Simulation summary

Crystal  Space group  System  measured  Functional  Theoretical E$_g$ [eV]
GeSc$_2$Te$_4$  R3m  -  -  r2SCAN+rVV10  0.00
MnCoB$_2$  Pmc2$_1$  at 2 GPa  -  PBEsol+DMFT  0.00
Sn2H7N3O2  P-1  -  -  TASK  3.68
Ti$_3$Pt$_2$NiGe$_3$  P3m1  -  -  HSE  1.20
UV$_2$  Fd$\bar{3}$m  uniaxially strained by +4.5% along [001]  -  HSE  0.00
ZnCd$_5$Se$_3$Te$_3$  Pm  -  -  r2SCAN-L  0.47
C$_{11}$H$_{17}$NO$_3$  P1  uniaxially strained by +1.5% along [001]  -  MS-PBEl  4.69
stannite Cu$_2$CdSiTe$_4$  -  (100) in-plane biaxial strain of -1.5%  -  SOGGA11-X  2.92
Cu$_2$HfP$_2$  P$\bar{3}$m1  -  -  TM  0.00
IrCu$_6$  C2/m  -  -  HSE  0.00
Ta3Mo2Rh  P4/mmm  -  -  MS-PBEl  0.00
Eu$_2$NiCuAs$_2$  P$\bar{6}$m2  -  -  GGA-PBEsol  0.00
CoAl$_6$  R$\bar{3}$m  nonmagnetic calculation  -  MS-PBEl  0.00
LiHfRhPb  F$\bar{4}$3m  -  -  r²SCAN  1.32
MgW$_5$Se$_8$  F$\bar{4}$3m  -  -  MVS  0.53
Ca$_4$Cd$_2$As$_2$BiSb  Cm  keeping the Ca$_4$Mg$_2$As$_2$BiSb lattice  -  GGA-PBEsol  0.46
WRu$_4$NiAl$_2$  R$\bar{3}$m  -  -  LDA  0.00
InGa3P2Sb2  I-4m2  -  -  SCAN  0.00
PtCo$_3$Ni  R3m  uniaxially strained by -1.5% along [010]  -  PBEsol+DMFT  0.00
Ca$_3$RhCu  P2$_1$/m  (100) in-plane biaxial strain of +0.8%  -  AM05  0.00
Ba$_2$CaSb$_2$  P$\bar{3}$m1  keeping the Ba$_2$SrSb$_2$ lattice  -  WC  0.23
C10H4N2S2  P-1  -0.5% biaxial strain in the (010) plane  -  DD-r2SCANH  3.67
Co3Si  P63/mmc  +1.5% uniaxial strain along [1-100]  unstrained Co3Si (phase not stated): band gap 0 eV (metallic, no gap)  HSE  0.00
TaHf$_2$Cr$_4$Mo  Pmmm  keeping the TaNb$_2$Cr$_4$Mo lattice  -  N12  0.00